Q: What does r²SCAN molecular dynamics give for the recoil ejection of Al from the surface of clean Al(111) + 14.5 O/nm² (out-of-plane outward kick to Al, recoil energy 10.19 eV, surface bonds 9 Al-Al and 3 Al-O, 0.72 Å below the highest atom, 0.83 nm² cell, T 0 K, one MD run)?
A: The restoring force on Al at 6.4 fs is 1.62 eV/Å, the restoring force on Al at 13.06 fs is 0.46 eV/Å, the restoring force on Al at 18.69 fs is 1.81 eV/Å, the restoring force on Al at 25.83 fs is 4.00 eV/Å, the restoring force on Al at 32.57 fs is 3.45 eV/Å and the restoring force on Al at 42.06 fs is 2.47 eV/Å.

Task: estimate the PBEsol result for the band of the bend of OH bonded to Si (mixed with the Si-O stretch of OH bonded to Si; the lower in wavenumber of 2 such; one mode per cell) at the reacting site after the step O-H* + SiMe3(NMe2) → O-SiMe2(NMe2)* + CH4 on amorphous SiO<sub>2</sub> with a surface OH density of 4.1 nm⁻² (in-plane cell area of 1.5 nm²) (remark: not checked against measurements; one small patch, and a learned potential made the glass; the product may have lower forms; rough, from few k-points).
Answer: absolute IR intensity A per cell (E ∥ surface, both directions summed) 10 km/mol

Q: What does r²SCAN+rVV10 on rescaled rev-vdW-DF2 geometries give for Ru(10-11) covered with a layer of atomic O (15.1 O/nm²) (remark: the same calculation in rev-vdW-DF2 missed its lab check on pure metals)?
A: The E<sub>ads</sub> per O atom vs. gas-phase H<sub>2</sub>O − H<sub>2</sub>, negative when exothermic is 0.31 eV.

Task: estimate the transition-state theory on r²SCAN+rVV10 result for the reaction Si-N + H2 → Si-H + H-N of one molecule with one Si-N bond in vitreous Si<sub>4</sub>O<sub>5</sub>N<sub>2</sub> (1.84 Å bond (chosen for low TS and low product), Si attacked with 3 O and 1 N neighbours, leaving N with 3 Si neighbours at 110° and 142° to the bond) (remark: not checked against measurements; a learned potential made the glass; no tunnelling or back reaction).
Answer: log10(A/s⁻¹) at 900 °C (ZPE term included in A) 12.0

Task: estimate the RPBE result for interfacial Cu in the Ir(111)/SiO<sub>2</sub>(0001) coincidence interface (crystalline SiO<sub>2</sub>, α-quartz structure, O-terminated) (one solute atom per 0.83 nm², with SiO<sub>2</sub> strained -0.4% and -0.4% to fit a 13:4 surface-cell match at 13.9° rotation) (remark: the same calculation in r2SCAN missed its lab check; an idealized interface, with no sites tried inside the SiO2; the partner has distorted; may depend strongly on the coverage; the fracture surfaces are metastable; the bare oxygen-rich face may have a lower form).
Answer: ΔW<sub>sep</sub> per solute atom (Rice-Wang), solute on the Ir fracture surface, negative for embrittlement 0.31 eV

Q: What does r2SCAN give for an added Mo atom in a-Y<sub>2</sub>Si<sub>2</sub>O<sub>7</sub> (defect charge +4, energetically preferred site of each cell, arithmetic mean over cells) (remark: a learned potential made the glass)?
A: The Bader effective charge of Mo, positive for electron loss is 2.27 e and the total spin moment M<sub>tot</sub> is 2 μ_B.

Task: estimate the r²SCAN on HSE06 geometries result for a F-on-O substitution complexed with an O monovacancy (FO–VO) in hexagonal La<sub>2</sub>O<sub>3</sub> (space group P-3m1, trigonal) (charge -3, spin 1, on the O site with 6 La at a mean 2.73 Å and the O site with 4 La at a mean 2.39 Å, about C1 symmetry, nucleus: La with 6 O at 2.41 to 3.16 Å, 3.75 Å from the atom with the most spin) (remark: the ground state is unsure).
Answer: atomic spin population (Voronoi partitioning) 0.241 electrons

Task: estimate the transition-state theory on HSE06-D3(BJ)//r²SCAN+rVV10 with a CCSD(T) cluster correction result for the etch step (*Ge)2(*GeH)Ge(SH) + HF(g) → (*Ge)2(*GeH)GeF + H2S(g) (HF replacing SH) on Ge(100)-(2×1), with one SH and one H on each dimer, and every SH on the same side of the row (at the Ge that starts bonded to S at 2.27, Ge at 2.45, Ge at 2.46 and Ge at 2.51 Å, whose 2.27 Å bond breaks, 1.28 nm² cell) (remark: r2SCAN+rVV10 missed its lab check on barriers).
Answer: log₁₀ of the barrier-crossing rate (s⁻¹ per free site) from the gas phase at 25 °C and 1 Torr -15.4, log₁₀ of the barrier-crossing rate (s⁻¹ per free site) from the gas phase at 250 °C and 1 Torr -7.5, log₁₀ of the barrier-crossing rate (s⁻¹ per free site) from the gas phase at 600 °C and 1 Torr -3.3, log10 k (k in s⁻¹, reaction from the adsorbed state, 25 °C) -11.1, log10 k (k in s⁻¹, reaction from the adsorbed state, 250 °C) -0.9 and log10 k (k in s⁻¹, reaction from the adsorbed state, 600 °C) 4.5

Q: What does ωB97X-D3(BJ) give for the reactant complex of the gas-phase ligand exchange Pt(acac)2 + AlI3 → Pt(acac)I + Al(acac)I2 (singlet; acac: acetylacetonate)?
A: The platinum–oxygen distance for the bond that the reaction cleaves is 2.02 angstrom, the Mayer bond order (MBO) of the Pt–O bond cleaved during the reaction is 0.92, the aluminum–iodine distance for the bond that the reaction cleaves is 2.48 angstrom, the Mayer bond order (MBO) of the Al–I bond cleaved during the reaction is 1.10, the Pt-I internuclear distance for the bond formed in going from reactants to products is 3.48 angstrom and the platinum-iodine bond order from Mayer analysis for the bond that the reaction forms is 0.08.

Q: What does harmonic transition-state theory on r²SCAN+rVV10//rev-vdW-DF2 give for the reaction Al(CH3)2Cl* → Al(CH3)Cl* + CH3* on Al/Co-terminated CoAl(110) precovered with 3.3 PF3 per nm² (0.91 nm² cell) (remark: the same calculation in rev-vdW-DF2 missed its lab check on clean surfaces' barriers; the slab's lower magnetic state isn't used; may be too fast, as any rise to the separated fragments isn't counted)?
A: The log10(s<sub>r</sub>) at 300 °C, with s<sub>r</sub> the reactive sticking coefficient without blocking by the layer is 0.0.

Q: What does ωB97M(2) with measured sublimation enthalpies and rev-vdW-DF2's formation energy of the solid give for the reaction Ti(C6H6)2(g) + SiH3CH3(g) → TiSi(s) + 19/9 C6H6(g) + 2 H2(g) + 1/3 CH4(g) (remark: the same calculation in ωB97M-V missed its lab check)?
A: The ΔH_298K for the reaction is -1.31 eV.

Q: What does PBEsol on r²SCAN geometries give for Sn diffusion by exchange with a vacancy in TaN (space group P-6m2, hexagonal) (replacing nitrogen, with a nitrogen-site vacancy as its partner) (remark: the same calculation in r2SCAN missed its lab check; may not be converged with the cell's size; a structure wasn't relaxed in its final electronic state)?
A: The extrinsic diffusion activation energy (fixed vacancy concentration) is 3.69 eV.

Task: estimate the HSE06 ΔSCF on r²SCAN geometries result for an O atom (neighbours Ga at 1.85 Å (which has 4 O), Ga at 1.91 Å (5 O), Ga at 1.96 Å (5 O); 2.31 Å from the defect) at an O vacancy (charge +2; the missing O was bonded to 4 Ga; nearest metals Ga at 2.1 Å, Ga at 2.2 Å, Ga at 2.3 Å, Ga at 2.5 Å and Ga at 3.4 Å) in amorphous-phase Ga<sub>2</sub>O<sub>3</sub> (remark: not checked against measurements; a learned potential made the glass; without the cell's charged background, about 0.2 eV higher per unit of positive charge).
Answer: ΔBE(O 1s) relative to the O mean in the defect-free film 0.71 eV

Task: estimate the r2SCAN result for a Zn atom (bonded to 3 O and 1 H; to 4 O without the defect; 1.98 Å from the defect) at an O vacancy holding two H (charge +2; as one H on metal and a hydroxyl; the missing O was bonded to 4 Zn; nearest metals Zn at 1.9 Å, Zn at 1.9 Å, Zn at 2.0 Å, Zn at 2.0 Å and Ga at 3.6 Å) in non-crystalline In–Ga–Zn oxide with [In]:[Ga]:[Zn] = 5:1:6 (remark: not checked against measurements; a learned potential made the glass; without the cell's charged background, about 0.2 eV higher per unit of positive charge; with the core hole its sign may differ).
Answer: ΔE<sub>B</sub>(Zn 1s, initial state) with respect to the pristine-film Zn average 1.21 eV and initial-state zinc 1s core-electron binding energy minus that of the same atom without the defect 0.79 eV

Task: estimate the r2SCAN result for the N_2O≡Si• dangling bond with added S, near the Si<sub>4</sub>O<sub>5</sub>N<sub>2</sub>/Si(001) interface (in the amorphous Si<sub>4</sub>O<sub>5</sub>N<sub>2</sub>, 4.1 Å away from interface 1) (remark: one site in one model; the site was built around H, so may be tight; a lower structure may be missing; the passivant also bonds to other atoms; not checked against measurements).
Answer: passivation reaction energy (negative if exothermic) exchanging atoms with orthorhombic S8 (Fermi level at mid-gap of Si) 0.22 eV and energy of passivation by H<sub>2</sub>S with release of H<sub>2</sub> (exothermic if negative), Fermi level at mid-gap of silicon 0.51 eV

Task: estimate the PBEsol result for the band of the Al-O stretch of O bonded to two Al and Hf (one mode per cell) at the reacting site after the step O-H* + HfCl4 → O-HfCl3* + HCl on amorphous Al<sub>2</sub>O<sub>3</sub> with a surface OH density of 7.2 nm⁻² (in-plane cell area of 1.1 nm²) (remark: not checked against measurements; one small patch, and a learned potential made the glass; other bonds also changed, which the equation doesn't show; the product may have lower forms; rough, from few k-points).
Answer: absolute IR intensity A per cell (E ∥ surface, both directions summed) 150 km/mol

Q: What does DD-PBE0 on HSE06 geometries give for Tc on Ga's site in alpha-GaN (charge +1, spin 1/2, about Cs symmetry, nucleus: Ga with 4 N at 1.94 to 1.97 Å, 3.28 Å from the atom with the most spin, mean of 2 alike) (remark: the isotropic part lacks core polarization)?
A: The A<sub>iso</sub>(⁶⁹Ga) is 6.50 MHz and the Ga-69 dipolar hyperfine constant A<sub>dip</sub> (A∥ = A<sub>iso</sub> + 2A_dip) is 1.57 MHz.

Q: What does harmonic transition-state theory on optB88-vdW//rev-vdW-DF2 give for HCOO* → HCO* + O* on Ir(100) (remark: the same calculation in rev-vdW-DF2 missed its lab check on barriers)?
A: The log10 k<sub>f</sub>(200 °C) in s⁻¹ is 4.8, the log10 k<sub>f</sub>(300 °C) in s⁻¹ is 6.1, the log10 k<sub>f</sub>(400 °C) in s⁻¹ is 7.0 and the 300 °C reverse rate constant per site at unit coverages, log10(k/s⁻¹) is 7.5.

Q: What does PBE0-D3(BJ) on r²SCAN+rVV10 geometries give for the reaction P=O + H2 → P(H)-OH of one molecule with one P=O bond in phosphosilicate glass with one P to eight Si (modelled as Si32P4O74) (at one 1.45 Å bond picked as typical, with the attacked P bonded to O at 1.45, O at 1.57, O at 1.58 and O at 1.58 Å, and the double bond's O to 1 P) (remark: the same calculation in r2SCAN+rVV10 missed its lab check on reaction energies; the glass is a bond-switching model)?
A: The E(product) − E(empty glass) − E(free molecule) is 0.47 eV.

Task: estimate the HSE06 on r²SCAN geometries result for a Zn atom (bonded to 4 O; to 5 O without the defect; 2.11 Å from the defect) at an O vacancy (charge +2; the missing O was bonded to 2 Ga and 1 Zn; nearest metals Zn at 2.1 Å, Ga at 2.4 Å, Ga at 2.6 Å, Ga at 2.9 Å and Ga at 3.2 Å) in amorphous Ga-Zn oxide (Ga:Zn = 5:1) (remark: such values missed their lab check; a learned potential made the glass).
Answer: ⁶⁷Zn NMR quadrupolar coupling parameter C_Q 25.4 MHz

Task: estimate the PBEsol result for randomly distributed substitutional S on Rh sites in Rh (space group Fm-3m, cubic) (2.9 defects per 100 lattice sites) (remark: not fully relaxed).
Answer: Fermi-level DOS per atom 1.2 states/(eV atom)

Task: estimate the r²SCAN-D4/SMD//B3LYP-D4 result for cleavage of the In–O bond by the oxygen atom of NH<sub>2</sub>OH in an In(OH)<sub>2</sub>(H<sub>2</sub>O)-OIn(OH)<sub>2</sub>(H<sub>2</sub>O) cluster representing In<sub>2</sub>O<sub>3</sub> in water (3 additional explicit H₂O, etchant at 1 mol L⁻¹, path starting with binding of the new group at the metal center) (remark: this method missed its lab check; includes the metal's uptake of water; the metal may hold too few waters; forms with a further bridge, which can be much lower, were left out).
Answer: Gibbs free energy of the reactant complex relative to the separated reactants at 25 °C -57.5 kJ mol⁻¹, free energy of the In–N bond-forming transition state TS1 relative to the isolated reactants at 25 °C -37.9 kJ mol⁻¹, ΔG(INT1) at 25 °C relative to separated reactants (scissile bond intact, incoming non-water ligand coordinated to the metal) -80.3 kJ mol⁻¹, ΔG of TS2 relative to the separated reactants (In–O formation and In–N cleavage, 25 °C) -33.0 kJ mol⁻¹, Gibbs free energy change at 25 °C from the separated reactants to the second intermediate, with the bond intact and a new non-water ligand on the metal center -64.0 kJ mol⁻¹ and Gibbs free energy of the product complex relative to the separated reactants at 25 °C -40.9 kJ mol⁻¹

Task: estimate the HSE06 result for an Al-on-Mg substitution complexed with a Ga-on-Mg substitution (AlMg–GaMg) in B1 MgO (ground-state structure at each charge state q) (remark: the pair may not be bound; not checked against measurements).
Answer: lowest principal value of the force dipole tensor at defect charge q = +2, Fermi level at the top of the valence band (positive when it dilates the crystal) -3.1 eV, intermediate principal value of the elastic dipole tensor (positive = expansive) for charge state +2, Fermi level at the VBM -2.8 eV and elastic dipole tensor, max. principal value (q = +2, E<sub>F</sub> at VBM, > 0 for expansion) -1.9 eV

Q: What does r²SCAN+rVV10 give for an F atom (bonded to 2 Zn of the surface) of reacted F2 (split into 2 × F (on Zn)) on fluorinated wurtzite ZnO(10-10) with 11.9 F per nm² (0.75 nm⁻² coverage) (remark: the surface is metastable, as it has a lower form; other products may be lower)?
A: The closest F–Zn contact distance to the surface is 2.00 angstrom, the largest F(adsorbate)–Zn(surface) bond distance is 2.06 angstrom and the vertical position with respect to the top non-H surface atom prior to adsorption is -2.6 angstrom.

Q: What does harmonic transition-state theory on r²SCAN+rVV10//rev-vdW-DF2 give for SiH<sub>3</sub>Cl(ads) → SiH<sub>3</sub>(ads) + Cl(ads) on Ni-terminated δ-Ni<sub>2</sub>Si(100) (axes b < a < c), Si-precovered at 13.4 nm⁻² (in-plane cell area 1.05 nm²) (remark: the same calculation in rev-vdW-DF2 missed its lab check on clean surfaces' barriers; the surface itself rearranges)?
A: The 300 °C reverse rate constant per site at unit coverages, log10(k/s⁻¹) is -8.5.

Q: What does HSE06 + one-dimensional multiphonon theory give for a Pt-on-Si substitution (PtSi) in beta-SiC (overall spin moment 0 μB when the defect charge is +2, 1 μB when it is +1) (remark: the same atoms are lower as another defect; the carrier changes its orbital on the way; from an extrapolated curve; other routes probably dominate; such values missed their lab check badly, and real capture can be far faster)?
A: The electron-capture cross section of the +2 charge state at 300 K, direct multiphonon process is 3.2e-20 cm², the electron-capture cross section of the +2 charge state at 150 K, direct multiphonon process is 2.9e-20 cm², the electron-capture cross section of the +2 charge state at 450 K, direct multiphonon process is 7.2e-20 cm², the nonradiative electron capture coefficient at 300 K, direct multiphonon emission, for a center initially in charge state +2 is 6.7e-13 cm³/s and the E<sub>σ</sub> for electron capture near 300 K, initial charge state q = +2 is 0.03 eV.

Task: estimate the r2SCAN result for a Ga atom (bonded to 4 O; 3.77 Å from the defect) at an O vacancy (charge +2; the missing O was bonded to 2 Ga and 2 Zn; nearest metals Ga at 1.8 Å, Ga at 2.0 Å, Zn at 2.1 Å, Zn at 2.6 Å and Zn at 3.4 Å) in amorphous Ga-Zn-O with Ga:Zn = 1:1 (remark: such values missed their lab check; a learned potential made the glass).
Answer: ⁷¹Ga C_Q 15.0 MHz and η (EFG) 0.77

Task: estimate the r²SCAN+rVV10 on rev-vdW-DF2 geometries result for an ordered monolayer of the thiol C12H23F3S (R-SH → RS* + ½ H2, R = 12,12,12-trifluorododecyl) on clean Pt(111) (remark: this kind of calculation missed its lab check).
Answer: packing density with the lowest energy per molecule among 3.75, 4.28 and 5 3.75 molecules/nm²

Q: What does TASK on r²SCAN geometries give for anatase TiO<sub>2</sub> (I41/amd) containing 4.6×10²⁰ cm⁻³ substitutional Sb on Ti sites (1.56% site fraction) (periodically doped with neutral impurities, r2SCAN cell parameters from before doping, excluding SOC) (remark: not checked against measurements)?
A: The height of the Fermi level above the conduction band bottom in the undoped crystal with the same free-electron density and a uniform neutralising background is 0.201 eV.

Q: What does HSE06 give for a Zr-on-Hf substitution complexed with interstitial H (Zr<sub>Hf</sub>–H<sub>i</sub>) in baddeleyite-type HfO<sub>2</sub> (charge 0, spin 1/2, about C1 symmetry, nucleus: Hf with 7 O at 2.05 to 2.25 Å, 3.53 Å from the atom with the most spin) (remark: this charge is never the stable one)?
A: The atomic spin population (Voronoi partitioning) is 0.010 electrons and the d contribution to the site's PAW-sphere spin magnetisation is 0.010 electrons.

Q: What does r²SCAN ΔSCF on r²SCAN+rVV10 geometries give for a surface Co atom (bonded to 9 Co, and to Cl and Ta of the adsorbate; 0.1 Å above the adsorbate-free surface's top heavy atom) beside the adsorbed product of the step TaCl5 → TaCl4* + Cl* on clean Co(0001) (1.19 nm⁻² coverage) (remark: its lab check passed, but had no case like this; its calibration, in a metal, may not carry over; the product may have lower forms; about the mean of a spin-split line)?
A: The Co 2p3/2 core-level binding energy relative to E<sub>F</sub> (calibrated against one experimental peak) is 778.30 eV.

Q: What does RPBE//rev-vdW-DF2 give for the dissociation of adsorbed MoO<sub>2</sub>Br<sub>2</sub> into adsorbed MoOBr<sub>2</sub> and O on CO-precovered Mo(110) (10.7 CO per nm²) (in-plane cell area 1.12 nm²) (remark: the saddle has no imaginary mode on a rigid slab; further bonds break past the saddle)?
A: The ΔΔE_TS (covered − clean, each vs. gas phase) is 5.65 eV.